First-principles data

r²SCAN+rVV10 gives a surface Hf atom (bonded to 3 O and 3 F, and to N of the adsorbate; 2.7 Å below the adsorbate-free surface's top heavy atom) beside intact adsorbed NH3 on a-HfO$_2$ with F coverage of 6.7 nm⁻² (0.84 nm⁻² coverage) (remark: one small patch, and a learned potential made the glass; the surface is metastable, as it has a lower form; a bond of the surface opens) a minimum bond distance r$_{min}$(Hf–O) of 1.97 angstrom, a max. Hf-O bond distance of 2.04 angstrom, a minimum bond distance r$_{min}$(Hf–F) of 2.22 angstrom, a max. Hf-F bond distance of 2.26 angstrom and a distance from surface Hf to the bonded N atom of the adsorbate of 2.33 angstrom.